With r²SCAN+rVV10, we obtain for Cs2BiF6 in Fm-3m (remark: doubtful: the average over energy may be far from the value at the Fermi level itself, and can even change the other way) a DOS within ~0.2 eV of EF of 0.541 states/eV per atom.

With PBEsol, we obtain for V2InC in P63/mmc a DOS within ~0.2 eV of EF of 0.621 states/eV per atom.

With HSE06, we obtain for LaAu2Li2 in I4/mmm a DOS within ~0.2 eV of EF of 0.438 states/eV per atom.

With HSE06+D3(BJ), we obtain for Mo2PtS6 in C2/m (pressurized to 6 GPa) a DOS within ~0.2 eV of EF of 0.208 states/eV per atom.